Simulation summary

Compound & Case & Method & Remark & Result \\
\hline
gaseous GeF(NH2) & name: amidofluorogermanium & B2GP-PLYP-D3(BJ)//ωB97X-D3(BJ) & not checked against measurements & ionization energy without geometry relaxation 10.38 eV; adiabatic ionization energy 9.64 eV; adiabatic electron affinity EA_ad 0.09 eV; E(neutral) − E(anion) at the anion's equilibrium geometry 0.81 eV \\
gaseous AsHEt & name: ethylhydridoarsenic & PBE0-D3(BJ)//ωB97X-D3(BJ) & not checked against measurements & ionization energy without geometry relaxation 8.51 eV; vertical electron affinity 0.81 eV; adiabatic electron affinity EA_ad 0.93 eV; E(neutral) − E(anion) at the anion's equilibrium geometry 0.92 eV \\
gaseous SnH2(C2H4) & name: (ethylene)dihydridotin & B2GP-PLYP-D3(BJ)//ωB97X-D3(BJ) & not checked against measurements & ionization energy without geometry relaxation 8.16 eV; adiabatic ionization energy 7.71 eV; adiabatic electron affinity (anion is a weakly bound complex of fragments) 0.67 eV; VDE (anion optimizes to a loose complex of fragments) 1.21 eV \\
gaseous SeO2Br2 & name: dibromodioxoselenium & ωB97M-V//ωB97X-D3(BJ) & not checked against measurements & ionization energy without geometry relaxation 11.63 eV; vertical electron affinity 2.52 eV; adiabatic electron affinity EA_ad 3.80 eV \\
gaseous SbH3 & name: antimony trihydride & CCSD(T)//ωB97X-D3(BJ) & not checked against measurements & ionization energy without geometry relaxation 9.78 eV; adiabatic ionization energy 9.22 eV \\
gaseous Si(OMe)3(OiPr) & name: isopropoxytrimethoxysilane & PBE0-D3(BJ)//ωB97X-D3(BJ) & not checked against measurements & ionization energy without geometry relaxation 9.67 eV; adiabatic ionization energy 9.09 eV \\
gaseous SnCl3Br & name: bromotrichlorotin & r²SCAN-D4//ωB97X-D3(BJ) & not checked against measurements & ionization energy without geometry relaxation 10.84 eV; adiabatic ionization energy 10.62 eV; vertical electron affinity 1.47 eV; adiabatic electron affinity EA_ad 2.66 eV; E(neutral) − E(anion) at the anion's equilibrium geometry 3.63 eV \\
gaseous Ru(allyl)I(CO) & name: (allyl)(carbonyl)iodoruthenium & PBE0-D3(BJ)//ωB97X-D3(BJ) & not checked against measurements & ionization energy without geometry relaxation 8.22 eV; adiabatic ionization energy 7.94 eV; adiabatic electron affinity EA_ad 1.91 eV \\
gaseous WClBr3 & name: tribromochlorotungsten & ωB97M-V//ωB97X-D3(BJ) & not checked against measurements & ionization energy without geometry relaxation 8.25 eV; adiabatic ionization energy 8.05 eV; vertical electron affinity 1.85 eV; adiabatic electron affinity EA_ad 2.43 eV; E(neutral) − E(anion) at the anion's equilibrium geometry 2.97 eV \\
gaseous FeH2(CO)4 & name: tetracarbonyldihydridoiron & ωB97M-V//ωB97X-D3(BJ) & not checked against measurements & ionization energy without geometry relaxation 9.19 eV \\
gaseous Co(NH2)(chd) & name: amido(1,3-cyclohexadiene)cobalt & ωB97M-V//ωB97X-D3(BJ) & not checked against measurements; a ground state's spin is unsure; spin-contaminated & ionization energy without geometry relaxation 7.07 eV; vertical electron affinity 0.22 eV; E(neutral) − E(anion) at the anion's equilibrium geometry 1.37 eV \\
gaseous IrCl & name: iridium monochloride & PBE0-D3(BJ)//ωB97X-D3(BJ) & not checked against measurements; not a one-electron transition, so may not be a spectrum's first strong band & ionization energy without geometry relaxation 9.03 eV \\
gaseous SiCpMe2 & name: (cyclopentadienyl)dimethylsilicon & B2GP-PLYP-D3(BJ)//ωB97X-D3(BJ) & not checked against measurements & ionization energy without geometry relaxation 7.04 eV; adiabatic ionization energy 5.46 eV; vertical electron affinity 0.53 eV; adiabatic electron affinity EA_ad 1.21 eV; E(neutral) − E(anion) at the anion's equilibrium geometry 1.84 eV \\
gaseous RuCl & name: ruthenium monochloride & ωB97M-V//ωB97X-D3(BJ) & not checked against measurements; includes a large, rough spin-orbit shift & ionization energy without geometry relaxation 8.41 eV; adiabatic ionization energy 8.30 eV; adiabatic electron affinity EA_ad 1.24 eV \\
gaseous P(OMe)3 & name: trimethoxyphosphine & PBE0-D3(BJ)//ωB97X-D3(BJ) & not checked against measurements & ionization energy without geometry relaxation 8.98 eV; adiabatic ionization energy 7.94 eV \\
gaseous AlMe2(NHMe) & name: dimethyl(methylamido)aluminium & ωB97M-V//ωB97X-D3(BJ) & - & ionization energy without geometry relaxation 8.74 eV \\
gaseous SrH & name: strontium monohydride & r²SCAN-D4//ωB97X-D3(BJ) & not checked against measurements & ionization energy without geometry relaxation 5.28 eV; adiabatic ionization energy 5.24 eV; vertical electron affinity 0.73 eV; adiabatic electron affinity EA_ad 0.75 eV; E(neutral) − E(anion) at the anion's equilibrium geometry 0.78 eV \\
gaseous VO(OH)2 & name: dihydroxooxovanadium & PBE0-D3(BJ)//ωB97X-D3(BJ) & not checked against measurements & ionization energy without geometry relaxation 9.22 eV; adiabatic ionization energy 8.86 eV; vertical electron affinity 0.73 eV; adiabatic electron affinity EA_ad 1.27 eV; E(neutral) − E(anion) at the anion's equilibrium geometry 1.89 eV \\
gaseous ScCl2(SMe) & name: dichloro(methanethiolato)scandium & r²SCAN-D4//ωB97X-D3(BJ) & not checked against measurements & ionization energy without geometry relaxation 9.42 eV; adiabatic ionization energy 8.77 eV; vertical electron affinity 1.32 eV; adiabatic electron affinity EA_ad 1.54 eV; E(neutral) − E(anion) at the anion's equilibrium geometry 1.75 eV \\
gaseous BiPh & name: phenylbismuth & r²SCAN-D4//ωB97X-D3(BJ) & not checked against measurements & ionization energy without geometry relaxation 7.28 eV; adiabatic ionization energy 7.28 eV; vertical electron affinity 1.24 eV; adiabatic electron affinity EA_ad 1.26 eV; E(neutral) − E(anion) at the anion's equilibrium geometry 1.23 eV \\
gaseous Cu(NEt2) & name: (diethylamido)copper & PBE0-D3(BJ)//ωB97X-D3(BJ) & not checked against measurements & ionization energy without geometry relaxation 6.70 eV; adiabatic ionization energy 6.47 eV; vertical electron affinity 0.74 eV; adiabatic electron affinity EA_ad 0.84 eV; E(neutral) − E(anion) at the anion's equilibrium geometry 0.92 eV \\
gaseous Te(NHMe)2 & name: bis(methylamido)tellurium & B2GP-PLYP-D3(BJ)//ωB97X-D3(BJ) & not checked against measurements & ionization energy without geometry relaxation 8.02 eV; adiabatic ionization energy 7.33 eV; adiabatic electron affinity EA_ad 0.22 eV; E(neutral) − E(anion) at the anion's equilibrium geometry 1.39 eV \\
gaseous MoH2Cl2 & name: dichlorodihydridomolybdenum & PBE0-D3(BJ)//ωB97X-D3(BJ) & not checked against measurements & ionization energy without geometry relaxation 9.05 eV; vertical electron affinity 1.78 eV; adiabatic electron affinity EA_ad 2.37 eV; E(neutral) − E(anion) at the anion's equilibrium geometry 2.84 eV \\
gaseous Mo(CO)2(PH3) & name: dicarbonyl(phosphine)molybdenum & B2GP-PLYP-D3(BJ)//ωB97X-D3(BJ) & not checked against measurements & ionization energy without geometry relaxation 7.56 eV; vertical electron affinity 0.94 eV; adiabatic electron affinity EA_ad 1.04 eV; E(neutral) − E(anion) at the anion's equilibrium geometry 1.03 eV \\